InAl3P2Sb2 [P3m1]
functional: SevenNet-l3i5 (machine-learned potential)
bulk modulus: 58 GPa

Zr2VCo2Cu [C2/m]
functional: HSE06
bulk modulus: 168 GPa

Hf2PtGe2 [C2/m]
functional: PBEsol
bulk modulus: 165 GPa

Ba4BiI5 [Immm]
functional: PBEsol
bulk modulus: 18 GPa

Sc6O5 [C2/m]
functional: PBEsol
bulk modulus: 167 GPa

C16N8H48BrCl3 [P1]
functional: r²SCAN
bulk modulus: 12 GPa

γ-Mg2GeO4
functional: PBEsol
bulk modulus: 171 GPa
measured: bulk modulus 179 GPa (spinel, single crystal, 298 K, adiabatic)

NaLiMgCoF6 [R3]
functional: PBEsol
bulk modulus: 75 GPa

Cs4Co2Se3SF2 [Cm]
functional: PET-OMat-S (machine-learned potential)
bulk modulus: 41 GPa

Li3Hg2In3SeS7 [P1]
functional: HSE06
bulk modulus: 43 GPa

Zr3Ti5N8 [R-3m]
functional: PBEsol
bulk modulus: 282 GPa

BeCd2HgTe4 [I-42m]
functional: MACE-MPA-0 (machine-learned potential)
bulk modulus: 39 GPa

RbKMg2Sb2 [P4mm]
functional: PET-OMAD-S (machine-learned potential)
bulk modulus: 22 GPa

Mg8In3 [C2/m]
functional: PET-OMat-S (machine-learned potential)
bulk modulus: 38 GPa

Sc2TaNbGe2 [P-4m2]
functional: MACE-MPA-0 (machine-learned potential)
remark: doubtful: the cell is unstable against strain in DFT
bulk modulus: 117 GPa

TiCu2 [P6/mmm]
functional: PBEsol
bulk modulus: 154 GPa